Simulation summary

Sr₂OIBr (Ima2), (100) biaxial strain, ε = -0.75%
functional: DFT (PBEsol)
static permittivity: 11

In₃AlP₂As₂ (P3m1), -4.5% strain applied along the [1-100] axis
functional: MGGAC
calculated band gap: 1.3 eV